{"formula": "indium zinc oxide (amorphous, 5 In per 1 Zn)", "case": "O atom (bonded to 3 In; to 4 In without the defect; 2.98 Å from the defect) at an O vacancy holding two H (charge +2; as one H on metal and a hydroxyl; the missing O was bonded to 2 In and 1 Zn; nearest metals Zn at 1.8 Å, In at 2.2 Å, In at 2.5 Å, In at 3.4 Å and In at 3.4 Å)", "xc": "r²SCAN", "remark": "such values missed their lab check; a learned potential made the glass", "¹⁷O quadrupole coupling C_Q (eQV_zz/h) [MHz]": 4.48, "asymmetry parameter of the nuclear quadrupole interaction": 0.45}
{"formula": "amorphous In-Ga-Zn-O (In:Ga:Zn = 5:1:3)", "case": "O atom (bonded to 4 In and 1 Zn; 2.76 Å from the defect) at an O vacancy holding one H (charge +1; as H on metal; the missing O was bonded to 2 In and 2 Zn; nearest metals Zn at 1.8 Å, In at 2.2 Å, In at 2.2 Å, Zn at 2.9 Å and Zn at 3.5 Å)", "xc": "HSE06 on r2SCAN geometries", "remark": "such values missed their lab check; a learned potential made the glass", "¹⁷O quadrupole coupling C_Q (eQV_zz/h) [MHz]": 4.02}
{"formula": "fluorinated α-Al2O3(0001) with 10.2 F/nm²", "case": "ligand transfer F* + AlCl(CH3)2 → CH3* + AlFCl(CH3), which hands CH3 to a top Al atom (originally bonded to 2 O and 2 F; already with 2 CH3 in place of as many F), periodic surface cell, 1.37 nm² in area", "xc": "r2SCAN+rVV10", "remark": "this method missed its lab check on barriers; a lower path may exist; other bonds change too; the barrier may be largely the molecule's release from another site; the product has a lower form; the starting surface has a lower form", "maximum energy climb along the path through desorption, from any state to a later one [eV]": 4.85}
{"formula": "rutile GeO2", "sg": "P42/mnm", "case": "interstitial Ar", "xc": "r²SCAN", "shortest Ar–O separation, defect charge 0 [Å]": 2.23}
{"formula": "h-BN", "case": "missing boron atom (v_B), at the measured lattice, charge 0, spin 1/2, about C2v symmetry, nucleus: B with 3 N at 1.40 to 1.45 Å, 1.4 Å from the atom with the most spin, mean of 2 alike", "xc": "DD-PBE0 on HSE06 geometries", "remark": "may be spin-contaminated", "a_iso(¹¹B) [MHz]": -9.67, "b(¹¹B) (A∥ = a + 2b) [MHz]": 7.22, "C_Q(¹¹B) [MHz]": 3.53, "N↑ − N↓ in the atom's Voronoi cell [electrons]": 0.005}
{"formula": "TiO2 glass", "case": "reaction Ti-O + CH3OH → Ti-OCH3 + H-O of one molecule with one Ti-O bond, attack on the Ti of an TiO6 unit at one 1.84 Å bond chosen for a low saddle point, leaving O shared by 2 Ti with a bridging angle of 101°", "xc": "rev-vdW-DF2 on r2SCAN+rVV10 geometries", "remark": "the same calculation in r2SCAN+rVV10 missed its lab check on reaction energies; a learned potential made the glass; other bonds change too; the search is unsure in glasses with a metal; includes a lasting rearrangement of the glass", "product-state energy with the free molecule plus empty glass as the zero of energy (negative = more stable) [eV]": 0.32}
{"formula": "N vacancy close to the GaN(1-100)/SiO2 interface", "case": "depth 1.7 Å in GaN from interface 1, 4 Ga nearest neighbours", "xc": "HISS", "remark": "one site in one model; the defect moves or rebonds away from this site; includes a wider rearrangement of the stack; its rebonding leaves an atom further out short of a bond; the same calculation in HSE06 missed its lab check", "defect transition level (+3/+2) above E_V of GaN [eV]": 0.40}
{"formula": "(101) surface of α-cristobalite SiO2 with 4.9 Q³ silanols per nm²", "case": "reaction Ta-O-H* + ZnEt2 → Ta-O-ZnEt* + C2H6 (next cycle's ligand exchange; following O-H* + TaCl5 → O-TaCl4* + HCl and then O-TaCl4* + H2O → O-TaCl3(OH)* + HCl and then O-TaCl3(OH)* + H2O → O-TaCl2(OH)2* + HCl and then O-TaCl2(OH)2* + H2O → O-TaCl(OH)3* + HCl and then O-TaCl(OH)3* + H2O → O-Ta(OH)4* + HCl; the grafted Ta is bonded to one O and one OH of the surface), simulation box cross-sectional area: 1.63 nm2", "xc": "r2SCAN+rVV10", "top of the slab's occupied states referenced to vacuum before the step [eV]": -7.53, "vacuum-referenced LUMO level of the slab prior to the reaction [eV]": -1.79, "vacuum-aligned highest occupied eigenvalue of the slab in the final state without any gas-phase product [eV]": -6.36, "vacuum-aligned lowest empty level of the slab after reaction and purge of any gaseous product [eV]": -1.85}